Calculated properties

## YKTe2 (R-3m), temperature: 300, grain: 50
Boltzmann equation in PET-MAD, on a structure that the potential relaxed and DFT didn't results
wave-like tunneling fraction of κL at 300 K from the Boltzmann transport equation with a machine learning potential: 3.00 %
MLIP-BTE ratio of four-phonon to total scattering for heat-conducting modes at T = 300 K: 14.0 %
cutoff MFP giving half of the total lattice thermal conductivity at 300 K by the BTE with a machine-learned force field: 17.2 nm
BTE-calculated a-axis lattice thermal conductivity κL at T = 300 K using a machine learning potential (MLP): 3.66 W m⁻¹ K⁻¹
lattice contribution to the thermal conductivity along b at 300 K (Boltzmann transport, ML interatomic potential): 3.66 W m⁻¹ K⁻¹
MLIP-based BTE lattice thermal conductivity along c at 300 K: 2.08 W m⁻¹ K⁻¹

## Cs2W6Br3Cl11 (P31c), (10-13) surface
r2SCAN results
remark: perhaps lowered by a distortion
γ_surf: 0.1 J/m2

## Al2CN (Pm)
r2SCAN results
remark: the magnetic order is undecided
magnetic moment: 0.2 μ_B/atom

## Zr4Hf11C8 (P3m1)
r2SCAN results
remark: the magnetic order is undecided
largest site-resolved magnetic moment: 0.06 μ_B
volume magnetization μ0M: 0.01 T
absolute value of the spin polarization at EF: 13 %